First-principles data

## the aqueous cleavage of the Si-N bond of SiF2-NH in the ring SiF2NH(SiH2NH) (a cluster model of silicon nitride) by H3PO4, 3 further explicit waters, etchant at 1 mol/L, associative path
r2SCAN-D4/SMD//B3LYP-D4 results
remark: this method missed its lab check; no saddle was found, so a constrained structure stands in for it
Gibbs energy of the first transition state relative to the separated reactants (Si-O forms, 25 °C): 29.1 kJ/mol

## the aqueous cleavage of the Si-O bond of SiF3-OSiH3 (a cluster model of SiO2) by H3PO4, 1 further explicit water, etchant at 1 mol/L, associative path
ωB97M-V/SMD//B3LYP-D4 results
remark: this method missed its lab check; in ωB97M-V/SMD it lies below a neighboring minimum, so is no barrier from that side
Gibbs energy of the first transition state relative to the separated reactants (Si-O forms, 25 °C): 21.9 kJ/mol
Gibbs energy of the third transition state relative to the separated reactants (H transfer, 25 °C): 30.2 kJ/mol

## H$_3$O⁺-mediated Si–O bond hydrolysis in Si(OSiH$_3$)(OH)$_2$–OSiH$_3$ (SiO$_2$ cluster model) in aqueous solution, 1 explicit waters beyond the reactants, c(etchant) = 1 mol/L, associative
LC-ωPBE-D3(BJ)/SMD//B3LYP-D4 results
remark: this method missed its lab check; in ωB97M-V/SMD it lies below a neighboring minimum, so is no barrier from that side; with so few waters the separated reactants lie too high, so the etchant seems too reactive
Gibbs energy of the first transition state relative to the separated reactants (Si-O forms and H transfer, 25 °C): 76.9 kJ/mol

## H$_3$PO$_4$-mediated Ta–O bond scission in the Ta$_2$O$_5$ model cluster TaO(OH)$_2$-OTaO(OH)$_2$ in water, 1 extra explicit water, etchant concentration 1 mol dm⁻³, route on which the metal binds the new group first
LC-ωPBE-D3(BJ)/SMD//B3LYP-D4 results
remark: this method missed its lab check; in ωB97M-V/SMD it lies below a neighboring minimum, so is no barrier from that side; includes the metal's uptake of water; the metal may hold too few waters; forms with a further bridge, which can be much lower, were left out
Gibbs energy of the first transition state relative to the separated reactants (Ta-O forms, 25 °C): -42.9 kJ/mol

## aqueous Si-N bond-breaking etch reaction between two HF molecules and the Si(NH$_2$)F$_2$-N(SiH$_3$)$_2$ cluster model of SiN_x, associative reaction path, 1 M etchant as a preformed complex, 3 added explicit waters
ωB97M-V/C-PCM//B3LYP-D4 results
remark: this method missed its lab check; no saddle was found, so a constrained structure stands in for it
Gibbs energy of the first transition state relative to the separated reactants (Si-F forms, 25 °C): 42.7 kJ/mol

## reaction Si(OH)$_3$-OSn(OH)$_3$ + HF (aqueous Si–O cleavage, Sn silicate cluster model), 3 additional explicit water molecules, 1 M etchant, associative mechanism
ωB97M-V/C-PCM//B3LYP-D4 results
remark: this method missed its lab check; includes the metal's uptake of water; the metal may hold too few waters; forms with a further bridge, which can be much lower, were left out
Gibbs energy of the first transition state relative to the separated reactants (Si-F forms, 25 °C): -14.5 kJ/mol
Gibbs energy of the first intermediate relative to the separated reactants (adduct, 25 °C): -21.3 kJ/mol
Gibbs energy of the second transition state relative to the separated reactants (2 H transfers, 25 °C): -1.7 kJ/mol
Gibbs energy of the second intermediate relative to the separated reactants (adduct, 25 °C): -45.3 kJ/mol
Gibbs energy of the third transition state relative to the separated reactants (Si-O breaks, 25 °C): -25.9 kJ/mol

## reaction in which H$_2$O$_2$ oxidizes the Si-Si bond of the silicon model cluster Si(SiH$_3$)(OH)$_2$-SiH$_3$ in water, microsolvated by 2 additional H2O, c(etchant) = 1 mol/L, oxidation in multiple steps
DLPNO-CCSD(T)/CBS//B3LYP-D4 plus ωB97M-V/SMD solvation results
remark: this method missed its lab check; in ωB97M-V/SMD it lies below a neighboring minimum, so is no barrier from that side
Gibbs energy of the first transition state relative to the separated reactants (Si-O forms and 2 H transfers, 25 °C): 88.7 kJ/mol
Gibbs energy of the second transition state relative to the separated reactants (H transfer, 25 °C): 84.2 kJ/mol

## aqueous-phase hydrolysis of the Ge-O linkage by water in the Ge(OH)$_3$-OGe(OH)$_3$ cluster representing GeO$_2$, 1 further explicit water, in pure water, associative path
LC-ωPBE-D3(BJ)/SMD//B3LYP-D4 results
remark: this method missed its lab check; in ωB97M-V/SMD it lies below a neighboring minimum, so is no barrier from that side
Gibbs energy of the first transition state relative to the separated reactants (Ge-O forms, 25 °C): 35.5 kJ/mol

## the aqueous cleavage of the Si-Si bond of SiH(OSiH3)(SiH3)-SiH3 (a cluster model of silicon's native oxide) by NH2O⁻, 3 further explicit waters, etchant at 1 mol/L, associative path
LC-ωPBE-D3(BJ)/SMD//B3LYP-D4 results
remark: this method missed its lab check
Gibbs energy of the first transition state relative to the separated reactants (Si-O forms and H transfer, 25 °C): 16.9 kJ/mol
Gibbs energy of the first intermediate relative to the separated reactants (adduct, 25 °C): -16.2 kJ/mol
Gibbs energy of the second transition state relative to the separated reactants (Si-Si breaks, 25 °C): 45.2 kJ/mol
Gibbs energy of the second intermediate relative to the separated reactants (with the bond broken and a new group on the center, 25 °C): 24.1 kJ/mol
Gibbs energy of the third transition state relative to the separated reactants (H transfer, 25 °C): 49.9 kJ/mol
Gibbs energy of the product complex relative to the separated reactants (25 °C): -94.3 kJ/mol

## reaction in which H$_2$SO$_5$ oxidises the Ge–Ge bond of the germanium model fragment GeH(GeH$_3$)(OH)-GeH$_3$ in an aqueous medium, 3 extra explicit H2O, preassociated etchant at 1 mol/L, multistep oxidation
LC-ωPBE-D3(BJ)/SMD//B3LYP-D4 results
remark: this method missed its lab check; no saddle was found, so a constrained structure stands in for it
Gibbs energy of the first transition state relative to the separated reactants (Ge-O forms, 25 °C): 22.6 kJ/mol

## aqueous cleavage of the Si-O bond of Si(C(CH3)3)(OH)2-OSiH3 (a cluster model of a low-k film or a silane's monolayer) by water (helped by H3PO4), 3 additional explicit water molecules, 1 M etchant, associative mechanism
r2SCAN-D4/SMD//B3LYP-D4 results
remark: this method missed its lab check; in ωB97M-V/SMD it lies below a neighboring minimum, so is no barrier from that side
Gibbs energy of the first transition state relative to the separated reactants (Si-O forms and 2 H transfers, 25 °C): 100.0 kJ/mol

## aqueous oxidation of the Si-Si bond of SiH2(NH2)-SiH3 (a cluster model of silicon-rich nitride) by H2O2, microsolvated by 3 additional H2O, c(etchant) = 1 mol/L, oxidation in multiple steps
ωB97M-V/C-PCM//B3LYP-D4 results
remark: this method missed its lab check; no saddle was found, so a constrained structure stands in for it
Gibbs energy of the first transition state relative to the separated reactants (Si-O forms, 25 °C): 59.0 kJ/mol

## wet OH⁻ etch of the Si-C bond in SiF$_3$-CH=CH$_2$ (cluster model of low-k film, as-made or plasma-exposed), 3 additional explicit water molecules, 1 M etchant, associative mechanism
r2SCAN-D4/SMD//B3LYP-D4 results
remark: this method missed its lab check; no saddle was found, so a constrained structure stands in for it; in ωB97M-V/SMD it lies below a neighboring minimum, so is no barrier from that side
Gibbs energy of the first transition state relative to the separated reactants (Si-O forms and H transfer, 25 °C): 30.5 kJ/mol

## aqueous cleavage of the Si-Si bond of SiF2-Si on an edge of a ten-atom cage cut from silicon and capped with H, as on a (100) face (a cluster model of silicon) by acid hydrolysis with H3O⁺, 3 additional explicit water molecules, 1 M etchant, associative mechanism
ωB97M-V/SMD//B3LYP-D4 results
remark: this method missed its lab check; no saddle was found, so a constrained structure stands in for it; probably too high, as the hydronium must stay beside the bond
Gibbs energy of the first transition state relative to the separated reactants (Si-O forms, 25 °C): 69.6 kJ/mol
Gibbs energy of the third transition state relative to the separated reactants (Si-Si breaks, 25 °C): 131.5 kJ/mol

## breaking of the Si-N bond in a cluster model of SiCN, SiF$_3$-NHCH$_3$, on reaction with F⁻ in the aqueous phase, 3 additional explicit water molecules, 1 M etchant, associative mechanism
DLPNO-CCSD(T)/CBS//B3LYP-D4 plus ωB97M-V/SMD solvation results
remark: this method missed its lab check; no saddle was found, so a constrained structure stands in for it
Gibbs energy of the first transition state relative to the separated reactants (Si-F forms, 25 °C): 29.0 kJ/mol

## aqueous oxidation of the Si-H bond of Si(SiH$_3$)F$_2$-H (a cluster model of silicon) by H$_2$O$_2$ with HCl, 3 extra explicit H2O, preassociated etchant at 1 mol/L, multistep oxidation
ωB97M-V/SMD//B3LYP-D4 results
remark: this method missed its lab check; in ωB97M-V/SMD it lies below a neighboring minimum, so is no barrier from that side
Gibbs energy of the first transition state relative to the separated reactants (Si-O forms and H transfer, 25 °C): 45.9 kJ/mol

## H$_3$O⁺-promoted acid hydrolysis of the Si-F bond of the halogen-etched Si model cluster Si(SiH$_3$)$_3$-F in water, 4 additional explicit water molecules, 1 M etchant, associative mechanism
PBE0-D3(BJ)/SMD//B3LYP-D4 results
remark: this method missed its lab check; no saddle was found, so a constrained structure stands in for it; probably too high, as the hydronium must stay beside the bond
Gibbs energy of the first transition state relative to the separated reactants (Si-O forms, 25 °C): 76.9 kJ/mol

## the aqueous cleavage of the Si-N bond of SiF3-NHCH3 (a cluster model of SiCN) by H3PO4, 3 further explicit waters, etchant at 1 mol/L, associative path
r2SCAN-D4/SMD//B3LYP-D4 results
remark: this method missed its lab check; no saddle was found, so a constrained structure stands in for it
Gibbs energy of the first transition state relative to the separated reactants (Si-O forms, 25 °C): 26.7 kJ/mol

## the aqueous cleavage of the Si-O bond of Si(CH3)F2-OSiH3 (a cluster model of a low-k organosilicate) by acid hydrolysis with H3O⁺, 3 further explicit waters, etchant at 1 mol/L, associative path
DLPNO-CCSD(T)/CBS//B3LYP-D4 plus ωB97M-V/SMD solvation results
remark: this method missed its lab check; in ωB97M-V/SMD it lies below a neighboring minimum, so is no barrier from that side; probably too high, as the hydronium must stay beside the bond
Gibbs energy of the first transition state relative to the separated reactants (Si-O forms, 25 °C): 88.0 kJ/mol
Gibbs energy of the third transition state relative to the separated reactants (Si-O breaks and H transfer, 25 °C): 92.4 kJ/mol

## the aqueous cleavage of the Ge-Ge bond of Ge(GeH3)(OH)2-GeH3 (a cluster model of germanium) by HF, 4 further explicit waters, etchant at 1 mol/L, associative path
LC-ωPBE-D3(BJ)/SMD//B3LYP-D4 results
remark: this method missed its lab check; in ωB97M-V/SMD it lies below a neighboring minimum, so is no barrier from that side
Gibbs energy of the first transition state relative to the separated reactants (Ge-F forms and 2 H transfers, 25 °C): 50.1 kJ/mol
Gibbs energy of the third transition state relative to the separated reactants (H transfer, 25 °C): 128.9 kJ/mol

## the aqueous cleavage of the Si-O bond of Si(OH)3-OH by acetic acid, 3 further explicit waters, etchant at 1 mol/L, associative path
r2SCAN-D4/SMD//B3LYP-D4 results
remark: this method missed its lab check; no saddle was found, so a constrained structure stands in for it
Gibbs energy of the first transition state relative to the separated reactants (Si-O forms, 25 °C): 56.5 kJ/mol

## SiHF-Si bond along an edge of a ten-atom silicon cage with H caps, as on Si(100), under aqueous peracetic acid/HF oxidation, 3 extra explicit H2O, preassociated etchant at 1 mol/L, multistep oxidation
r2SCAN-D4/SMD//B3LYP-D4 results
remark: this method missed its lab check; in ωB97M-V/SMD it lies below a neighboring minimum, so is no barrier from that side
Gibbs energy of the first transition state relative to the separated reactants (Si-O forms and H transfer, 25 °C): 41.4 kJ/mol

## the aqueous cleavage of the Ge-Ge bond of GeH2(OH)-GeH3 (a cluster model of germanium) by NH2O⁻, 3 further explicit waters, etchant at 1 mol/L, associative path
r2SCAN-D4/SMD//B3LYP-D4 results
remark: this method missed its lab check; no saddle was found, so a constrained structure stands in for it
Gibbs energy of the first transition state relative to the separated reactants (Ge-O forms, 25 °C): 27.3 kJ/mol

## solution-phase oxidation by HO$_2$⁻ of the Si–Ge linkage in Si(OH)$_2$F–GeH$_3$ (a cluster mimicking SiGe, with water as solvent), microsolvated by 3 additional H2O, c(etchant) = 1 mol/L, oxidation in multiple steps
ωB97M-V/C-PCM//B3LYP-D4 results
remark: this method missed its lab check; the vibrations don't confirm a saddle
Gibbs energy of the first transition state relative to the separated reactants (Si-O forms, 25 °C): 3.2 kJ/mol

## aq. H$_2$O$_2$ oxidation of GeH(OH)$_2$-SiH$_3$ (Ge-Si bond, SiGe cluster model), microsolvated by 3 additional H2O, c(etchant) = 1 mol/L, oxidation in multiple steps
r2SCAN-D4/SMD//B3LYP-D4 results
remark: this method missed its lab check
Gibbs energy of the first transition state relative to the separated reactants (Si-O forms and 2 H transfers, 25 °C): 65.3 kJ/mol
Gibbs energy of the first intermediate relative to the separated reactants (with the bond whole, 25 °C): 56.5 kJ/mol

## aqueous cleavage of the Si-Si bond of SiF3-SiH2BH3⁻ (a cluster model of boron-doped silicon) by F⁻, 3 additional explicit water molecules, 1 M etchant, associative mechanism
PBE0-D3(BJ)/SMD//B3LYP-D4 results
remark: this method missed its lab check; no saddle was found, so a constrained structure stands in for it; in ωB97M-V/SMD it lies below a neighboring minimum, so is no barrier from that side; continuum solvation is poor at so high a charge
Gibbs energy of the first transition state relative to the separated reactants (Si-F forms, 25 °C): 40.8 kJ/mol

## HF-mediated Si–Ge bond scission in the SiGe model cluster SiH(GeH$_3$)F-GeH$_3$ in water, 3 additional explicit water molecules, 1 M etchant, associative mechanism
PBE0-D3(BJ)/SMD//B3LYP-D4 results
remark: this method missed its lab check; in ωB97M-V/SMD it lies below a neighboring minimum, so is no barrier from that side
Gibbs energy of the first transition state relative to the separated reactants (Si-F forms and H transfer, 25 °C): 31.2 kJ/mol
Gibbs energy of the third transition state relative to the separated reactants (H transfer, 25 °C): 56.9 kJ/mol

## aqueous-phase hydrolysis of the In-Sb linkage by water in the In(OH)$_2$(H$_2$O)-SbH$_2$ cluster representing InSb, hydrolyzed in pure water, 3 more waters included explicitly
LC-ωPBE-D3(BJ)/SMD//B3LYP-D4 results
remark: this method missed its lab check; includes the metal's uptake of water; the metal may hold too few waters
Gibbs energy of the first transition state relative to the separated reactants (2 In-O bonds form and In-Sb breaks, 25 °C): 113.0 kJ/mol
Gibbs energy of the intermediate relative to the separated reactants (with the bond broken and no new group other than water on the metal, 25 °C): 93.3 kJ/mol
Gibbs energy of the second transition state relative to the separated reactants (H transfer, 25 °C): 113.1 kJ/mol
Gibbs energy of the product complex relative to the separated reactants (25 °C): 47.2 kJ/mol

## Si etch reaction in which HF(aq) and H$_3$O⁺(aq) cleave the Si-Si bond of the model cluster SiH$_2$F-SiH$_3$, associative reaction path, 1 M etchant as a preformed complex, 3 added explicit waters
DLPNO-CCSD(T)/CBS//B3LYP-D4 plus ωB97M-V/SMD solvation results
remark: this method missed its lab check; in ωB97M-V/SMD it lies below a neighboring minimum, so is no barrier from that side
Gibbs energy of the first transition state relative to the separated reactants (Si-F forms and H transfer, 25 °C): 53.3 kJ/mol

## the aqueous cleavage of the Si-Si bond of SiF3-Si(SiH3)(GeH3)2 (a cluster model of SiGe) by OH⁻, 3 further explicit waters, etchant at 1 mol/L, associative path
ωB97M-V/SMD//B3LYP-D4 results
remark: this method missed its lab check; no saddle was found, so a constrained structure stands in for it
Gibbs energy of the first transition state relative to the separated reactants (Si-O forms and H transfer, 25 °C): 35.9 kJ/mol

## the aqueous cleavage of the Si-H bond of Si(SiH3)2F-H (a cluster model of silicon) by NH2O⁻, 3 further explicit waters, etchant at 1 mol/L, associative path
LC-ωPBE-D3(BJ)/SMD//B3LYP-D4 results
remark: this method missed its lab check; no saddle was found, so a constrained structure stands in for it
Gibbs energy of the first transition state relative to the separated reactants (Si-O forms and H transfer, 25 °C): 26.5 kJ/mol

## the aqueous cleavage of the Hf-O bond of Hf(OH)3-OHf(OH)3 (a cluster model of HfO2) by H2SO4, 3 further explicit waters, etchant at 1 mol/L, its parts already together, a path on which the metal first binds the new group
ωB97M-V/SMD//B3LYP-D4 results
remark: this method missed its lab check; includes the metal's uptake of water; the metal may hold too few waters; forms with a further bridge, which can be much lower, were left out
Gibbs energy of the first transition state relative to the separated reactants (Hf-O forms, 25 °C): -133.2 kJ/mol